Computed values

At the HSE06 level, the oxygen-vacancy–hydrogen complex near the interface of Al₂O₃-capped cation-terminated In₀.₅Ga₀.₅As(001) (0.1 Å deep in In₀.₅Ga₀.₅As, from interface 1 at its cation-terminated top (001) face bordering Al₂O₃) (remark: one site in one model; the passivant doesn't stay bonded at the defect) shows a net spin moment (charge state +3) of 0.00 μB, a length of the H atom's shortest bond, to O (charge state +3) of 0.965 Å and an intrinsic atomic orbital (IAO) charge of the H atom (charge state +3) of 0.40 e. According to r2SCAN+rVV10, the etch step *InF + HF(g) → *InF-F + H (on 1 As) (HF splitting its H-F bond; once the site has reacted with 1 HF) on bare In₀.₅Ga₀.₅As(110) slab (1.46 nm² surface cell) (remark: the alloy is an ordered stand-in; the saddle covers only a later part of the step) has a zero-point correction to the activation barrier (from the adsorbed state) of -0.13 eV and a zero-point correction to the transition-state energy (relative to the separated reactants) of -0.08 eV. At the PBEsol level, a nearest-neighbor Sn(Ge)–V(Ge) pair in rutile GeO₂ (ground-state configuration along the migration path) (remark: a rival form or path lies close; not checked against measurements) shows a relaxation volume (charge -4, Fermi level at the valence band top) of 18.9 Å³ and a relaxation volume (charge -4, Fermi level at the conduction band bottom) of -14.1 Å³. According to HSE06, a nearest-neighbor O(N)–V(B) pair in zincblende BN (charge +1, spin 3/2, about C3v symmetry, nucleus: B with 4 N at 1.53 to 1.57 Å, 1.53 Å from the atom with the most spin, mean of 6 alike) (remark: a state with opposed spins is lower; not HSE06's ground state; in a test radical the isotropic part was over 25% off the all-electron value) has an isotropic ¹¹B hyperfine coupling a of -7.36 MHz and an axial ¹¹B hyperfine coupling b (A∥ = a + 2b) of 1.11 MHz. According to ωB97M-V without VV10//ωB97X-D3(BJ), gaseous Nb(O)HEt2 (name: diethylhydridooxoniobium) has a dipole moment of 2.90 D. At the r2SCAN level, the 13 non-hydroxyl O atoms (those within 4 Å of the defect) at interstitial H (charge -1; as a hydroxyl; nearest metals Zn at 2.5 Å, Zn at 2.5 Å, Ga at 2.6 Å, Ga at 2.6 Å and Ga at 2.9 Å) in amorphous In-Ga-Zn oxide (In:Ga:Zn = 1:2:1) (remark: not checked against measurements; a learned potential made the glass; metals trap two of the electrons, and in HSE06 such forms are almost never as stable as charge +1; includes a lasting rearrangement of the glass; without the cell's charged background, about 0.2 eV higher per unit of positive charge) shows a mean initial-state O 1s binding-energy shift (relative to the same atoms without the defect) of 0.05 eV. According to RPBE, Sn at the Ir(111)/β-Si₃N₄(0001) coincidence interface (one solute per 1.60 nm² of interface, lattice-matched at 25:3 surface cells with a 30° twist, mismatch strain of 3.2% and 3.2% taken up by Si₃N₄) (remark: the same calculation in r2SCAN missed its lab check; an idealized interface, with no sites tried inside the Si3N4; the fracture surfaces are metastable; includes a transfer of charge that parted faces wouldn't have) has a Rice-Wang change in the work of separation per solute atom (negative if embrittling) (solute on the Si3N4 fracture surface) of 0.43 eV. According to HSE06 ΔSCF on r2SCAN geometries, a nearest-neighbor Mg(Hf)–Y(Hf) pair in HfZrO₄ in Pc, #7 (polar orthorhombic phase, Hf and Zr in alternate (001) planes, charge -1, atom: O with 1 O at 1.51 Å, 1 Mg at 1.99 Å, 1 Zr at 2.22 Å and 1 Y at 3.05 Å, 2.0 Å from the defect) (remark: such values missed their lab check) has a core-level O 1s binding-energy shift (relative to the same site in the perfect crystal) of 2.31 eV and a core-level O 1s binding-energy shift (relative to the mean over O's sites in the perfect crystal) of 2.07 eV. At the DD-r2SCAN level, a nearest-neighbor Al(Si)–Si(C) pair in 4H-SiC in P6₃mc, #186 (ground-state structure at each charge state q) (remark: not checked against measurements) shows a relaxation volume (charge 0) of 17.0 Å³, a slope of the formation energy with tensile biaxial strain in the (001) plane (charge 0) of -588 meV/% and a slope of the formation energy with tensile strain under uniaxial stress along [100] (charge 0) of -234 meV/%. According to rev-vdW-DF2//r2SCAN+rVV10, the reaction O-H* + O-Zr(NMe2)3* → (O)2Zr(NMe2)2* + HNMe2 (later ligand exchange; following O-H* + Zr(NMe2)4 → O-Zr(NMe2)3* + HNMe2; the grafted Zr is bonded to two O of the surface) on hydroxylated monoclinic HfO₂(1̄11) surface with terminal and bridging OH densities of 2.3 and 2.3 nm⁻², respectively (1.31 nm² surface cell) (remark: r2SCAN+rVV10 missed its lab check on barriers) has an activation barrier of 1.17 eV. According to DD-PBE0 on r2SCAN geometries, one excess Au atom in organosilicate low-k dielectric (SiCOH) with 1/4 of bridges as CH₂ (total cell charge 0, mean over cells of the lowest-energy site) (remark: not checked against measurements; the glass is a bond-switching model) has a solution energy (against a free Au atom) of 0.16 eV. At the RPBE level, Ru segregant at the N-terminated Rh(111)/TiN(111) coincidence interface (one solute per 1.00 nm² of interface, lattice-matched at 16:13 surface cells with a 13.9° twist, mismatch strain of -0.4% and -0.4% taken up by TiN) (remark: the same calculation in r2SCAN missed its lab check; an idealized interface, with no sites tried inside the TiN) shows a Rice-Wang change in the work of separation per solute atom (negative if embrittling) (solute on the Rh fracture surface) of 0.00 eV. According to binary-encounter-Bethe (BEB) theory on Hartree-Fock orbitals with an ωB97M-V threshold, gaseous NbCl5(NHMe2) (name: pentachloro(dimethylamine)niobium) (remark: not checked against measurements) has a total electron-impact ionization cross section at 100 eV of 25.3 Å², a total electron-impact ionization cross section at 200 eV of 20.0 Å², a total electron-impact ionization cross section at 500 eV of 11.7 Å² and a total electron-impact ionization cross section at 1000 eV of 7.05 Å². At the ωB97M-V//ωB97X-D3(BJ) level, the gas-phase dissociation TiCl3(hmds)⁺ → TiCl3 + hmds⁺ (rearranged) (hmds: bis(trimethylsilyl)amido) (remark: not checked against measurements) shows a dissociation energy at 0 K of 0.24 eV. According to rev-vdW-DF2, the reaction Al(CH3)2F* → Al(CH3)2* + F* on Al/Ru-terminated RuAl(110) has a Al-F distance in the transition state (breaking bond) of 2.27 Å, a magnitude of the transition state's imaginary frequency (rigid slab) of 98 cm-1, a net Bader charge on the adsorbate in the transition state of -0.06 e and a zero-point correction to the forward barrier of -0.03 eV. According to rev-vdW-DF2 + harmonic transition-state theory, inward diffusion of Cl at the Si-terminated NbSi2(10-12) surface (1.0 Cl atoms/nm², from its most stable site on the surface to that up to 2.15 Å deep) (remark: not checked against measurements; a host atom moved far off its site; a lower route may have been missed; rough, as the saddle is mainly a motion of other atoms) has a log10 of the rate constant in s⁻¹ (200 °C) of -58.8, a log10 of the rate constant in s⁻¹ (300 °C) of -46.4 and a log10 of the rate constant in s⁻¹ (400 °C) of -37.6. According to ωB97M-V/SMD//B3LYP-D4, the intermediate (IM) on the aqueous-phase pathway for Al–O bond breaking by H₃PO₄ in the AlCl₂(H₂O)-OAl(OH)₂(H₂O) cluster model of Al₂O₃ (3 further explicit waters, etchant at 1 mol/L, a path on which the metal first binds the new group; at this point: with the bond whole and a new group other than water on the metal) has a Al-O Wiberg bond order (bond to the leaving group) of 0.37, an intrinsic atomic orbital charge on the central Al of 1.20 e and an intrinsic atomic orbital charge on the leaving O of -0.88 e. According to HSE06, a nearest-neighbor Mg(Ga)–Mg(Ga) pair in beta-Ga₂O₃ (charge +1, spin 3/2, on the Ga site with 6 O at a mean 2.00 Å and the Ga site with 6 O at a mean 2.00 Å, about C1 symmetry, nucleus: Ga with 4 O at 1.81 to 1.91 Å, 3.63 Å from the atom with the most spin) has a quadrupole coupling eQVzz/h of ⁶⁹Ga of 31.9 MHz, a field-gradient asymmetry η of 0.22, a net spin on the atom (in its Voronoi cell) of -0.005 electrons, a net s spin on the atom (in its PAW sphere) of -0.005 electrons, a net p spin on the atom (in its PAW sphere) of -0.010 electrons and a net d spin on the atom (in its PAW sphere) of 0.006 electrons. At the r2SCAN level, a nearest-neighbor Mg(Ga)–Si(Ga) pair in GaAs (charge state 0) (remark: such values missed their lab check; one k-point can split like atoms by about 0.3 eV) shows an initial-state As 3d binding-energy shift from the perfect crystal (one atom 1.4 Å from the defect's centre) of -0.11 eV, an initial-state As 3d binding-energy shift from the perfect crystal (mean over 2 atoms 3.1 Å from the defect's centre) of 0.37 eV, an initial-state As 3d binding-energy shift from the perfect crystal (mean over 2 atoms 3.3 Å from the defect's centre) of -0.55 eV, an initial-state As 3d binding-energy shift from the perfect crystal (one atom 4.2 Å from the defect's centre) of 0.37 eV and an initial-state As 3d binding-energy shift from the perfect crystal (one atom 4.3 Å from the defect's centre) of -0.57 eV. According to rev-vdW-DF2, the reaction CH3OH* → CH3* + OH* on Ru(0001) precovered with 5.9 CH3 per nm² (surface cell area 1.02 nm²) (remark: not checked against measurements) has a reaction energy (each species adsorbed separately) of -0.68 eV. At the r2SCAN+rVV10 level, a C atom (in C6H18AlN3; bonded to 3 H and N; C-N 1.46 Å; one of 4 alike) of reacted Al(NMe2)3 (inserted into a surface Ge-Si bond) on Si0.5Ge0.5(100)-(2×1), with one H on each dimer atom (coverage 0.82 per nm²) (remark: one random arrangement of the alloy; other products may be lower) shows a shortest bond length C-H of 1.09 Å, a longest bond length C-H of 1.10 Å and a height above the adsorbate-free surface's top heavy atom of 3.2 Å. According to harmonic transition-state theory on rev-vdW-DF2, the reaction NiCp(NO)* → Ni(NO)* + (Cp)* on Si-terminated NiSi2(111) precovered with 5.2 CH3 per nm² (1.15 nm² cell) (remark: this method missed its lab check on clean surfaces' barriers; may be too fast, as any rise to the separated fragments isn't counted) has a log10 of the forward rate constant in s⁻¹ (200 °C) of 1.5, a log10 of the forward rate constant in s⁻¹ (300 °C) of 3.6, a log10 of the forward rate constant in s⁻¹ (400 °C) of 5.1 and a log10 of the reaction probability per collision from the gas (300 °C, if the layer doesn't block it) of -5.6. At the LAK on r2SCAN geometries level, an O atom (bonded to 3 In and 1 Zn; 2.65 Å from the defect) at an O vacancy with one H 2.9 Å away (charge -1; as H on metal; the missing O was bonded to 2 In, 1 Ga and 1 Zn; the metals nearest to the vacant site are Ga at 1.4 Å, In at 2.0 Å, In at 2.2 Å, Zn at 2.4 Å and Ga at 3.2 Å) in amorphous mixed oxide of indium, gallium and zinc in the atomic proportions 3:1:1 (remark: such values missed their lab check; a learned potential made the glass; the structure isn't a minimum in HSE06; it may ionize in a larger cell; metals trap two of the electrons, and in HSE06 such forms are almost never as stable as charge +1) shows a quadrupole coupling C_Q of ¹⁷O of -2.20 MHz. According to r2SCAN, a Ga atom (bonded to 4 O; 3.70 Å from the defect) at an O vacancy holding two H (charge 0; as two H on metals; the missing O was bonded to 2 In and 2 Zn; nearest metals Zn at 1.8 Å, In at 2.2 Å, In at 2.4 Å, Zn at 2.6 Å and Ga at 3.3 Å) in amorphous In-Ga-Zn oxide (In:Ga:Zn = 1:1:2) (remark: such values missed their lab check; a learned potential made the glass) has a quadrupole coupling C_Q of ⁷¹Ga of -22.5 MHz and a field-gradient asymmetry η of 0.46.